Calculated properties

Task: estimate the r²SCAN+rVV10 result for a polar Pca2_1 Hf$_{0.5}$Zr$_{0.5}$O$_2$(001) slab between the (110) faces of two molybdenum electrodes shorted together (8 cation planes thick, ordered alloy, bcc Mo strained to fit the film, abrupt single-domain model, polarization counted from cubic fluorite, with 1/6 O removed for each outermost cation at its top interface, polarized away from the top interface, planes counted from the interface that the polarization points away from) (remark: not checked against measurements).
Answer: local cation–anion polar displacement normal to the interface at cation plane 2 0.27 Å, local cation–anion polar displacement normal to the interface at cation plane 3 0.28 Å, local cation–anion polar displacement normal to the interface at cation plane 4 0.28 Å, local cation–anion polar displacement normal to the interface at cation plane 5 0.28 Å, local cation–anion polar displacement normal to the interface at cation plane 6 0.29 Å and local cation–anion polar displacement normal to the interface at cation plane 7 0.28 Å